C24H32N2O4 [P-1] by r²SCAN+rVV10 -> distance to the next valence band 0.00 eV